SiCl4 adsorbed on amorphous Al2O3 with 7.2 OH per nm², coverage 0.90 per nm², intact by r²SCAN+rVV10 (remark: not checked against measurements; one small patch, and a learned potential made the glass; the surface is metastable, as it has a lower form; a bond of the surface opens) -> adsorbate binding energy Eb (more negative = stronger binding) -0.85 eV
CH3CH(CH3)NCHCH3 adsorbed on Al/Ni-terminated NiAl(110) by optB88-vdW//rev-vdW-DF2 (remark: the same calculation in rev-vdW-DF2 missed its lab check) -> adsorption energy ΔE_ads (exothermic negative) -1.10 eV, ΔE_form with CH4, NH3 and H2 gases as the energy reference 3.37 eV
OH on the Si(100)-(2×1):F surface, one F on every dimer atom, coverage 0.85 per nm², intact by rev-vdW-DF2//r²SCAN+rVV10 (remark: not checked against measurements; at best metastable, as a reacted form is lower in r2SCAN+rVV10; a bond of the surface opens) -> adsorbate binding energy Eb (more negative = stronger binding) -3.09 eV
NF3 adsorbed on the fluorinated m-HfO2(-111) surface with a surface F density of 18.3 nm⁻², coverage 0.76 per nm², intact by ωB97M-V//r²SCAN+rVV10 (remark: not checked against measurements; the surface is metastable, as it has a lower form) -> adsorbate binding energy Eb (more negative = stronger binding) -0.33 eV
Al(CH3)Cl2 on Ru(0001) by rev-vdW-DF2 (remark: this method missed its lab check; a bond is so stretched that an adsorbate may be little more than its pieces; some starts fell apart, so it may be short-lived) -> adsorption energy ΔE_ads (exothermic negative) -2.48 eV, reaction energy to form it from solid aluminum and gaseous CH4, HCl and H2 -4.01 eV
hexafluorobutadiene adsorbed on fluorinated β-Ga2O3(010), with 2.9 terminal F and 8.7 bridging F per nm², coverage 0.73 per nm², intact by RPBE-D3//r²SCAN+rVV10 (remark: not checked against measurements; the surface is metastable, as it has a lower form) -> adsorbate binding energy Eb (more negative = stronger binding) -0.33 eV
W(NtBu)2(NMe2)2 adsorbed on bare Cu(111), coverage 0.67 per nm², intact by r²SCAN+rVV10 (remark: this method missed its lab check) -> adsorbate binding energy Eb (more negative = stronger binding) -1.79 eV
adsorbed GeF4 on alpha-cristobalite SiO2(101), 4.9 single SiOH/nm², coverage 0.61 per nm², intact by rev-vdW-DF2//r²SCAN+rVV10 (remark: the same calculation in r2SCAN+rVV10 missed its lab check; at best metastable, as a reacted form is lower in r2SCAN+rVV10) -> adsorbate binding energy Eb (more negative = stronger binding) -0.46 eV